Computed values

We ran r2SCAN on AgInSnS4 (Imma, #74) and found that its fixed-lattice dE_CBM/dT at 300 K is -0.14 meV/K, its zero-point renormalization of the conduction band minimum at fixed lattice parameters is -38 meV and its conduction band edge shift at 300 K (fixed lattice) is -66 meV.
When Cu2SiS3 (Cmc21, #36) is calculated with r2SCAN, the fixed-lattice dE_CBM/dT at 300 K is -0.40 meV/K, the zero-point renormalization of the conduction band minimum at fixed lattice parameters is -88 meV and the conduction band edge shift at 300 K (fixed lattice) is -164 meV.
When monoclinic InSe (C2/m) is calculated with r2SCAN, the VBM shift per unit temperature at 300 K excluding lattice expansion is 0.18 meV/K, the zero-point renormalization of the valence band maximum at fixed lattice parameters is 22 meV and the fixed-lattice ΔE_VBM(300 K) is 63 meV.
We ran r2SCAN on cadmium diarsenide (I4122, #98) and found that its fixed-lattice dE_CBM/dT at 300 K is -0.09 meV/K, its zero-point renormalization of the conduction band minimum at fixed lattice parameters is -9 meV and its conduction band edge shift at 300 K (fixed lattice) is -33 meV.
When CaTa4O11 (P6322) is calculated with r2SCAN, the fixed-lattice dE_CBM/dT at 300 K is -0.18 meV/K, the zero-point renormalization of the conduction band minimum at fixed lattice parameters is -290 meV and the conduction band edge shift at 300 K (fixed lattice) is -322 meV.
When ordered ZnSe0.5S0.5 (P3m1, #156) is calculated with r2SCAN, the VBM shift per unit temperature at 300 K excluding lattice expansion is 0.20 meV/K, the zero-point renormalization of the valence band maximum at fixed lattice parameters is 43 meV and the fixed-lattice ΔE_VBM(300 K) is 86 meV.
When magnesium hydrogen selenite (P21/c, #14) is calculated with r2SCAN, the VBM shift per unit temperature at 300 K excluding lattice expansion is 0.58 meV/K, the zero-point renormalization of the valence band maximum at fixed lattice parameters is 371 meV and the fixed-lattice ΔE_VBM(300 K) is 481 meV.
When Ag2CdSiS4 (I-42m) is calculated with r2SCAN, the fixed-lattice dE_CBM/dT at 300 K is -0.09 meV/K, the zero-point renormalization of the conduction band minimum at fixed lattice parameters is -38 meV and the conduction band edge shift at 300 K (fixed lattice) is -50 meV.
When Mg2Si2As3P (C2, #5) is calculated with r2SCAN, the fixed-lattice dE_CBM/dT at 300 K is -0.12 meV/K, the zero-point renormalization of the conduction band minimum at fixed lattice parameters is -32 meV and the conduction band edge shift at 300 K (fixed lattice) is -55 meV.
When ordered Mg0.5Cd0.5O (R-3m, #166) is calculated with r2SCAN, the fixed-lattice dE_CBM/dT at 300 K is -0.24 meV/K, the zero-point renormalization of the conduction band minimum at fixed lattice parameters is -123 meV and the conduction band edge shift at 300 K (fixed lattice) is -158 meV.
We ran r2SCAN on Ba5Nb4O15 (P-3m1) and found that its fixed-lattice dE_CBM/dT at 300 K is -0.17 meV/K, its zero-point renormalization of the conduction band minimum at fixed lattice parameters is -226 meV and its conduction band edge shift at 300 K (fixed lattice) is -243 meV.
When silica (I-42d, #122) is calculated with r2SCAN, the VBM shift per unit temperature at 300 K excluding lattice expansion is 0.70 meV/K, the zero-point renormalization of the valence band maximum at fixed lattice parameters is 500 meV and the fixed-lattice ΔE_VBM(300 K) is 632 meV.
We ran r2SCAN on clinopyroxene magnesium metagermanate (C2/c, #15) and found that its fixed-lattice dE_CBM/dT at 300 K is -0.31 meV/K, its zero-point renormalization of the conduction band minimum at fixed lattice parameters is -203 meV and its conduction band edge shift at 300 K (fixed lattice) is -250 meV.
We ran r2SCAN on chalcopyrite In0.5Ga0.5P (I-42d, #122) and found that its fixed-lattice dE_CBM/dT at 300 K is -0.17 meV/K, its zero-point renormalization of the conduction band minimum at fixed lattice parameters is -26 meV and its conduction band edge shift at 300 K (fixed lattice) is -64 meV.
When CuAu-ordered copper indium sulfide (P-4m2, #115) is calculated with r2SCAN, the fixed-lattice dE_CBM/dT at 300 K is -0.06 meV/K, the zero-point renormalization of the conduction band minimum at fixed lattice parameters is -20 meV and the conduction band edge shift at 300 K (fixed lattice) is -28 meV.
We ran r2SCAN on CaGe2O5 (Pbam, #55) and found that its VBM shift per unit temperature at 300 K excluding lattice expansion is 0.40 meV/K, its zero-point renormalization of the valence band maximum at fixed lattice parameters is 411 meV and its fixed-lattice ΔE_VBM(300 K) is 475 meV.